Computed values

C3Si3N8 [No. 6] | LDA | formation energy: -0.37 eV/atom
Tl2Ga2SeTe3 [No. 28] | PBE (remark: doubtful: it includes the strain energy of another functional's geometry) | formation energy: -0.39 eV/atom
IrRu2NiGe2 [No. 115] | PBE | formation energy: -0.03 eV/atom
ZrTe2 [P-3m1], sheet, 1 layer | MACE-MPA-0 (machine-learned potential) (remark: doubtful: it includes the strain energy of another functional's geometry) | formation energy: -0.89 eV/atom
BiSb3Se2Te4 [No. 8], 2D sheet, 1 layer | LDA (remark: doubtful: it includes the strain energy of another functional's geometry) | formation energy: -0.14 eV/atom
TiGeO4 [No. 88] | PBEsol | formation energy: -2.36 eV/atom
ScGe2SbS5 [P3m1] | revTPSS (remark: doubtful: it includes the strain energy of another functional's geometry) | formation energy: -0.71 eV/atom
BaNCSI [No. 11] | PBEsol | formation energy: -0.95 eV/atom
alpha-SnO [P4/nmm], sheet, 1 layer | PBE+D3(BJ) | formation energy: -1.22 eV/atom
Al6As3Sb2P [No. 8] | MACE-MPA-0+D3(BJ) (machine-learned potential) | formation energy: -0.32 eV/atom
SiSb2O7 [No. 176] | SevenNet-0 (machine-learned potential) | formation energy: -1.53 eV/atom
HfSnS4 [No. 12] | PW91 (remark: doubtful: it includes the strain energy of another functional's geometry) | formation energy: -0.91 eV/atom
Pd4Se [No. 114] | LDA (remark: doubtful: it includes the strain energy of another functional's geometry) | formation energy: -0.16 eV/atom
Cu2O [No. 224] | PBEsol | formation energy: -0.35 eV/atom; vs measured: formation enthalpy -170.7 kJ/mol (cuprite, 298.15 K)
TiSi2C3 [P63mc] | r2SCAN | formation energy: -0.27 eV/atom
Hf5TiN6 [No. 123] | PBEsol | formation energy: -1.96 eV/atom
Sn2W2S4TeSe3 [No. 156] | rVV10 | formation energy: -0.24 eV/atom
Cs3BiSbBr9 [No. 156] | r2SCAN+D3(BJ)-ATM | formation energy: -1.57 eV/atom
Ta12GaGe3 [No. 202] | MACE-MPA-0 (machine-learned potential) | formation energy: -0.19 eV/atom
Ga4TeSSe2 [No. 156] | PBEsol+D3 | formation energy: -0.53 eV/atom
Sn3Si2CGe4 [No. 44] | PBEsol | formation energy: 0.18 eV/atom
InGaAlP3 [No. 8] | PET-OMat-S (machine-learned potential) | formation energy: -0.42 eV/atom
TiCrSb2 [No. 164] | PET-OMat-S (machine-learned potential) | formation energy: -0.16 eV/atom
ordered Al0.75Ga0.25H3 [No. 166] | r2SCAN | formation energy: 0.02 eV/atom